First-principles data

We ran PBEsol ΔSCF on r2SCAN+rVV10 geometries on an Al atom (bonded to 3 N of the surface) of reacted AlCl3 (split into Al (on N) and 3 × Cl (on Si)) on bare β-Si3N4(0001) (coverage 0.67 per nm²) (remark: not checked against measurements; the surface is metastable, as it has a lower form; other products may be lower) and found that its core-level Al 2p3/2 binding-energy shift (relative to Al bonded to 3 Cl in gaseous AlCl3) is -1.93 eV. When the aqueous cleavage of the B-O bond of B(OH)2-OSi(OH)3 (a cluster model of borosilicate glass) by HCl (3 further explicit waters, etchant at 1 mol/L, its parts already together, associative path) is calculated with PBE0-D3(BJ)/SMD//B3LYP-D4 (remark: this method missed its lab check), the Gibbs energy barrier at 25 °C (largest rise from the reactants or any minimum reached first) is 95.5 kJ/mol and the log10 of the Eyring rate per bond in s⁻¹ (25 °C, 1 mol/L of preassociated etchant) is -3.9. When thermal ALD of Al3Sc on Al/Sc-terminated Al3Sc(111) from ScCp3, then Al(C2H5)3 (doses: 10 Pa for 2 s then 100 Pa for 10 s, with 5 s purges) is calculated with a mean-field microkinetic model on RPBE//rev-vdW-DF2 (worse than guessing on published processes) (remark: this model missed its lab check; the precursor already loosens a ligand as it lands; the model has no sink for the precursor's carbon, so any that stays limits growth; no growth of Al3Sc; that may be false, as this functional puts deposition too far uphill), the net Al growth per cycle (100 °C) is 0.00 atoms/nm² and the net Sc growth per cycle (100 °C) is 0.00 atoms/nm². When a surface O atom (bonded to H and Zr, and to Hf of the adsorbate; 1.0 Å above the adsorbate-free surface's top heavy atom) beside reacted HfCp(NMe2)3 (turned into C11H24HfN3 (with H from the slab, on O)) on hydroxylated monoclinic ZrO2(-111) surface (4.5 bridging OH/nm²) (adsorbed at a surface density of 0.75 × 10¹⁴ per cm²) is calculated with r2SCAN+rVV10 (remark: other products may be lower), the bond length O-H is 0.97 Å, the bond length O-Zr is 2.26 Å and the bond length O-Hf (to the adsorbate) is 2.10 Å. When F-adsorbed AlN(10-10) (θ = 19.4 F/nm², initially adsorbate-free surface) (lateral cell area of 0.93 nm²) is calculated with rev-vdW-DF2//r2SCAN+rVV10 (remark: a rebuilt layer, which a real surface needn't reach), the shift of the vacuum level from the unmodified surface (against the potential deep in the slab) is 2.17 eV. When an In atom (neighbours O at 2.02, 2.10, 2.16, 2.21 and 2.28 Å; nearest metal In at 2.97 Å; 4.62 Å from the defect) at an O vacancy (charge +1; the missing O was bonded to 2 In and 1 Ga; nearest metals Ga at 1.8 Å, In at 2.5 Å, In at 2.6 Å, Ga at 2.9 Å and In at 3.6 Å) in amorphous In-Ga oxide (In:Ga = 3:1) is calculated with HSE06 on r2SCAN geometries (remark: a learned potential made the glass; it may ionize in a larger cell; this form is never the stable one in HSE06), the net s spin on the atom (in its PAW sphere) is 0.003 electrons, the net p spin on the atom (in its PAW sphere) is 0.001 electrons and the net d spin on the atom (in its PAW sphere) is 0.000 electrons. When (tert-butyl)(dimethylamino)dimethylsilane adsorbed on non-crystalline HfO2 with 6.7 surface OH groups per square nanometer (lateral cell area: 1.19 nm²) is calculated with transition-state theory on optB88-vdW//r2SCAN+rVV10 (remark: not checked against measurements; one patch of a glass that a learned potential made), the Arrhenius activation energy of molecular desorption (250 °C) is 1.15 eV, the log10 of the rate constant of molecular desorption in s⁻¹ (150 °C) is 5.5, the log10 of the rate constant of molecular desorption in s⁻¹ (250 °C) is 8.2, the log10 of the rate constant of molecular desorption in s⁻¹ (350 °C) is 10.0 and the log10 of the rate constant of molecular desorption in s⁻¹ (450 °C) is 11.2. When Si on a Cu site at the Σ5 (310)[001] symmetric tilt grain boundary of θ-phase CuAl2 (substituting for Cu on the boundary plane, one solute atom per 0.91 nm²) is calculated with r2SCAN (remark: not checked against measurements), the segregation energy from a substitutional site in bulk CuAl2 (negative if bound) is 0.10 eV. When a 2-atom Ru cluster on TiN(111), with a full layer of O in the places of the next N, and H on one O in three (unreacted adsorbed state) is calculated with RPBE (remark: the same calculation in r2SCAN+rVV10 missed its lab check; rests on an intact structure that is metastable against reacting with the surface; an idealized termination), the energy of the heaped or upright form less the flat-lying form is 0.04 eV. We ran r2SCAN+rVV10 on rescaled rev-vdW-DF2 geometries on H diffusion into the Ir(111) surface (H areal density 1.7 nm⁻², initial state: most stable surface site, final state: most stable subsurface site no deeper than 2.15 Å) and found that its overall barrier (without zero-point energy) is 1.77 eV. When the isolated neutral Mn–Pt diatomic system (lowest-energy electronic solution found, vs. two non-interacting atoms) is calculated with scalar-relativistic ωB97M-V (remark: not checked against measurements; lacks spin-orbit coupling, which matters here), the interaction energy (1.6 Å apart) is 7.090 eV, the interaction energy (1.8 Å apart) is 0.972 eV and the interaction energy (2 Å apart) is -1.452 eV. When the reaction O-[C5H13O2Si]* + Hf(NMe2)4 → O-Hf(NMe2)3* + [C5H13O2Si]NMe2 (Hf(NMe2)4 = tetrakis(dimethylamido)hafnium) at a full inhibitor layer of trimethoxy(propyl)silane (bound by Si(nPr)(OMe)3 + H* → SiC5H13O2* + CH4O; 2.8 per nm²) on amorphous SiO2 with 4.1 OH per nm² (1.45 nm² cell, gas at 10 Pa) is calculated with transition-state theory on optB88-vdW//r2SCAN+rVV10 (remark: not checked against measurements; one patch of a glass that a learned potential made; the slab has a lower form; with estimated vibrations), the log10 of the net rate per site in s⁻¹, ignoring competing reactions (150 °C) is -30.0, the log10 of the net rate per site in s⁻¹, ignoring competing reactions (250 °C) is -25.3 and the log10 of the net rate per site in s⁻¹, ignoring competing reactions (350 °C) is -22.1.